First-principles data

[r²SCAN] BaZn(CO3)F2 [P63/m], (11-24) surface: surface energy per unit area = 0.61 J m-2
[r²SCAN] Bi2(SeO3)2(SeO4) [C2/c], (310) surface: surface energy per unit area = 0.28 J m-2
[r²SCAN+rVV10] (HI)(I2) [P-1, No. 2], (1-10) slab: surface energy per unit area = 0.22 J m-2
[r²SCAN] (210)-oriented Nb3GaSi surface [Cmmm, No. 65]: surface energy per unit area = 2.49 J m-2
[r²SCAN] (11-20)-oriented Ca3NbO6 surface [R-3, No. 148] (remark: perhaps lowered by a distortion): surface energy per unit area = 0.58 J m-2
[r²SCAN] TlY(BO3)2 [R-3], (10-17) surface (remark: perhaps lowered by a distortion): surface energy per unit area = 0.85 J m-2
[r²SCAN] (100)-oriented Ho3AlC3 surface [Pnma, No. 62]: surface energy per unit area = 1.14 J m-2
[r²SCAN+rVV10] (20-1)-oriented In2AlAsS3 surface [Cm, No. 8] (remark: perhaps lowered by a distortion): surface energy per unit area = 0.57 J m-2